compound; case; method; remark; result
pristine Mo(110); "reaction [C4H9S]* + GaCl3 → Cl* + [C4H9S]GaCl2* at a full inhibitor layer of butanethiol (bound by BuSH → C4H9S* + ½ H2; 5.9 per nm²), 1.54 nm² supercell"; r2SCAN+rVV10; not checked against measurements; "reaction energy with the products still adsorbed, referenced to the separated reactants -1.12 eV; overall energy change of reaction from isolated reactants to isolated products 1.10 eV"
reaction Al(hfac)* → Al* + hfac* on Ru(0001); hfac: hexafluoroacetylacetonate; RPBE//rev-vdW-DF2; this method puts whole depositions too far uphill; reaction energy for separately adsorbed reactants and products 1.07 eV
H transfer from N2H4* to hfac* to form Hhfac* and NH2NH* on the Rh(211) surface; Hhfac: hexafluoroacetylacetone (enol), hfac: hexafluoroacetylacetonate; RPBE//rev-vdW-DF2; not checked against measurements; reaction energy for separately adsorbed reactants and products -0.44 eV
amorphous SiO2 with 4.1 F per nm²; "reaction SiMe3(NMe2) → SiMe3* + NMe2* (opening one of the surface's Si-O bonds; SiMe3(NMe2) = (dimethylamino)trimethylsilane), 1.45 nm² cell"; ωB97M-V//r2SCAN+rVV10; "not checked against measurements; one patch of a glass that a learned potential made; the slab has a lower form"; reaction energy from the separated reactants to the adsorbed products, with the surface annealed -1.28 eV